{"formula": "Na4Lu(CO3)3F", "sg": "Cc", "xc": "r²SCAN", "ΔE_f [eV atom⁻¹]": -2.2}
{"formula": "Ba2ScGaS5", "sg": "Cmc21", "xc": "r2SCAN+rVV10", "average partial charge on barium by Bader partitioning [e]": 1.48, "average partial charge on scandium by Bader partitioning [e]": 1.87, "average partial charge on gallium by Bader partitioning [e]": 1.28, "average partial charge on sulfur by Bader partitioning [e]": -1.22}